Simulation summary

| crystal | system | method | remark | result |
|---|---|---|---|---|
| vitreous GeO2 | reaction Ge-O + NH3 → Ge-NH2 + H-O of one molecule with one Ge-O bond, at one 1.75 Å bond picked for a low transition state, with the attacked Ge bonded to 4 O, and the leaving O to 2 Ge at an angle of 160° to the bond, at the transition state | r²SCAN+rVV10 | a learned potential made the glass; the product is barely a minimum | Bader charge of the attacked Ge 2.42 e; Bader charge of the leaving O -1.30 e; Bader charge of the molecule's N -1.35 e; Bader charge of the transferred H 0.59 e |
| vitreous GeSe2 | reaction Ge-Se + NH3 → Ge-NH2 + H-Se of one molecule with one Ge-Se bond, at one 2.38 Å bond picked as typical, with the attacked Ge bonded to 4 Se, and the leaving Se to 2 Ge at an angle of 80° to the bond, at the transition state | r²SCAN+rVV10 | a learned potential made the glass; a higher saddle may lie on the way | Bader charge of the attacked Ge 1.31 e; Bader charge of the leaving Se -0.17 e; Bader charge of the molecule's N -1.33 e; Bader charge of the transferred H -0.03 e |
| vitreous GeSe | reaction Ge-Ge + NH3 → Ge-NH2 + H-Ge of one molecule with one Ge-Ge bond, at one 2.5 Å bond picked for a low transition state, with the attacked Ge bonded to 4 Ge, and the leaving Ge to 3 Se and 1 Ge at angles of 92°, 93° and 148° to the bond, before the molecule comes | r²SCAN+rVV10 | a learned potential made the glass | Bader charge of the attacked Ge 0.08 e; Bader charge of the leaving Ge 0.71 e |